{"formula": "CsSc(SeO3)2", "sg": "P6_3mc, no. 186", "xc": "r²SCAN+rVV10", "net moment [μB/atom]": 0.0}
{"formula": "HfTeSe4", "sg": "Cmc2_1, no. 36", "xc": "r²SCAN+D4", "net moment [μB/atom]": 0.0}
{"formula": "Bi3InS6", "sg": "P2_1/m, no. 11", "xc": "r2SCAN meta-GGA", "net moment [μB/atom]": 0.0}
{"formula": "La2Si5", "sg": "Cmmm, no. 65", "xc": "r²SCAN+rVV10", "net moment [μB/atom]": 0.0}